Compound  Theory  Unit cell dimension a [Å]  Unit cell dimension c [Å]
κ-CoHf9W4  DFT-PBE  8.695  8.454